At the HSE06 level, Ruddlesden–Popper TiLaLiO4 shows an optical dielectric constant of 4.23, an index of refraction (n) of 2.06, a birefringence of 0.048, a below-gap reflectance of 0.120 and an αe of 10.6 Å³ per formula unit.
At the r2SCAN+rVV10 and HSE06 level, CeCsS2 [R-3m] shows an optical dielectric constant of 4.38, an ionic dielectric constant ε_ion of 6.85, an index of refraction (n) of 2.09, a birefringence of 0.145, a below-gap reflectance of 0.125 and an αe of 15.9 Å³ per formula unit.
At the r2SCAN and r2SCAN+rVV10 level, BaSeS3 [Pnma] shows an optical dielectric constant of 5.90, an ionic dielectric constant ε_ion of 5.06, an index of refraction (n) of 2.43, a birefringence of 0.261, a below-gap reflectance of 0.174 and an αe of 19.5 Å³ per formula unit.
According to HSE06, BaLaBS4 [P21/m] has an optical dielectric constant of 5.28, an index of refraction (n) of 2.30, a birefringence of 0.094, a below-gap reflectance of 0.155 and an αe of 22.8 Å³ per formula unit.
According to r2SCAN, sulvanite-type NbCu3S4 has an optical dielectric constant of 6.12, an ionic dielectric constant ε_ion of 0.31, an index of refraction (n) of 2.47, a birefringence of 0.000, a below-gap reflectance of 0.180 and an αe of 24.8 Å³ per formula unit.
At the r2SCAN level, LaInP2O8 [P-3] (remark: has imaginary modes) shows an optical dielectric constant of 3.15, an index of refraction (n) of 1.77, a birefringence of 0.021, a below-gap reflectance of 0.078, an αe of 15.6 Å³ per formula unit and a highest longitudinal-optic (LO) polar mode frequency of 1152 cm⁻¹.
According to r2SCAN, CsReOF6 [P21/c] has an optical dielectric constant of 2.34, an ionic dielectric constant ε_ion of 3.74, an index of refraction (n) of 1.53, a birefringence of 0.007, a below-gap reflectance of 0.044 and an αe of 11.3 Å³ per formula unit.
According to HSE06, NaPrSe2O8 [P-1] has an optical dielectric constant of 2.82, an index of refraction (n) of 1.68, a birefringence of 0.061, a below-gap reflectance of 0.064 and an αe of 15.4 Å³ per formula unit.
According to r2SCAN+U and PBEsol+U, IrNiSr2O6 [P1] has an optical dielectric constant of 8.68, an ionic dielectric constant ε_ion of 12.3, an index of refraction (n) of 2.95, a birefringence of 0.361, a below-gap reflectance of 0.243 and an αe of 20.9 Å³ per formula unit.
At the r2SCAN level, ZnAs2 [P2_1/c] shows an optical dielectric constant of 11.5, an ionic dielectric constant ε_ion of 1.37, an index of refraction (n) of 3.38, a birefringence of 0.398, a below-gap reflectance of 0.296 and an αe of 12.9 Å³ per formula unit.
According to r2SCAN, WZn2SrN4 [I-42m] has an optical dielectric constant of 6.52, an ionic dielectric constant ε_ion of 8.47, an index of refraction (n) of 2.55, a birefringence of 0.051, a below-gap reflectance of 0.191 and an αe of 16.8 Å³ per formula unit.
At the HSE06 level, BaV2O10P2 [P2_1/c] shows an optical dielectric constant of 3.09, an index of refraction (n) of 1.76, a birefringence of 0.058, a below-gap reflectance of 0.076 and an αe of 19.2 Å³ per formula unit.
At the HSE06 level, Ag6GeO8Se [I4_1/amd] shows an optical dielectric constant of 4.46, an index of refraction (n) of 2.11, a birefringence of 0.010, a below-gap reflectance of 0.128 and an αe of 29.4 Å³ per formula unit.
At the HSE06 level, Ag2MgScF7 [Imm2] shows an optical dielectric constant of 2.34, an index of refraction (n) of 1.53, a birefringence of 0.017, a below-gap reflectance of 0.044 and an αe of 11.2 Å³ per formula unit.
At the HSE06 level, AgZnInF6 [P-31c] shows an optical dielectric constant of 2.28, an index of refraction (n) of 1.51, a birefringence of 0.041, a below-gap reflectance of 0.041 and an αe of 9.35 Å³ per formula unit.
According to HSE06, NH4BePO4 [Pna2_1] has an optical dielectric constant of 2.43, an index of refraction (n) of 1.56, a birefringence of 0.020, a below-gap reflectance of 0.047 and an αe of 7.11 Å³ per formula unit.
At the HSE06 level, KAu(SO4)2 [C2/c] shows an optical dielectric constant of 2.96, an index of refraction (n) of 1.72, a birefringence of 0.404, a below-gap reflectance of 0.070 and an αe of 15.9 Å³ per formula unit.
According to r2SCAN, Ta4Sr5O15 [P-3c1] has an optical dielectric constant of 4.20, an ionic dielectric constant ε_ion of 29.9, an index of refraction (n) of 2.05, a birefringence of 0.114, a below-gap reflectance of 0.118 and an αe of 39.4 Å³ per formula unit.
According to HSE06, PtF4 [Fdd2] has an optical dielectric constant of 3.06, an index of refraction (n) of 1.75, a birefringence of 0.169, a below-gap reflectance of 0.074 and an αe of 6.19 Å³ per formula unit.
According to HSE06, CeCs2Cl6 [P-3m1] has an optical dielectric constant of 2.99, an index of refraction (n) of 1.73, a birefringence of 0.036, a below-gap reflectance of 0.072 and an αe of 27.2 Å³ per formula unit.
According to HSE06, GaAgSeS [I2_12_12_1] has an optical dielectric constant of 6.35, an index of refraction (n) of 2.52, a birefringence of 0.053, a below-gap reflectance of 0.187 and an αe of 14.1 Å³ per formula unit.
According to HSE06, LaZrF7 [P21] has an optical dielectric constant of 2.13, an index of refraction (n) of 1.46, a birefringence of 0.009, a below-gap reflectance of 0.035 and an αe of 10.2 Å³ per formula unit.
According to HSE06, WN2 [P6_422] has an optical dielectric constant of 8.05, an index of refraction (n) of 2.84, a birefringence of 0.149, a below-gap reflectance of 0.229 and an αe of 10.4 Å³ per formula unit.
At the HSE06 level, ScCuBa2O4 [P4/mmm] shows an optical dielectric constant of 4.06, an index of refraction (n) of 2.02, a birefringence of 0.020, a below-gap reflectance of 0.113 and an αe of 16.4 Å³ per formula unit.